Task: estimate the band alignment in G0W0 (on r2SCAN's bands) result for the (001) surface of ZrNF (space group P4/nmm).
Answer: ionisation energy by G0W0 at the most stable face 8.67 eV and electron affinity by G0W0 5.71 eV

Q: What does band alignment in G0W0 (on r2SCAN's bands) give for the (010) surface of Li2PbZnO4 (space group Pc)?
A: The ionisation energy by G0W0 at the most stable face is 7.61 eV and the electron affinity by G0W0 is 4.73 eV.